Simulation summary

Formula & Case & Functional & Remark & Thermochemical threshold at 0 K [eV] \\
\hline
dissociative ionization of gaseous C$_{6}$F$_{12}$O by electron impact to give (CF$_{3}$)$_{2}$CFCO + C$_{2}$F$_{5}$⁺ + 2 e⁻ & parent molecule: perfluoro(2-methyl-3-pentanone) & PBE0-D3(BJ)//ωB97X-D3(BJ) & - & 12.38 \\
dissociative electron attachment to gas-phase OsH$_{2}$ yielding H⁻ and OsH & - & B2GP-PLYP-D3(BJ)//ωB97X-D3(BJ) & not checked against measurements & 2.21 \\